r2SCAN+rVV10 run on Pca2₁ HfO₂ with Al on 6.25% and V on 6.25% of the cation sites, all stresses relaxed to zero, one SQS model Hf₂₈Al₂V₂O₆₄, homogeneous (not domain-wall) switching with polar and spacer layers swapped finished: mean anion–cation relative displacement = 0.391 Å, effective charge of an anion over its travel = -1.93 e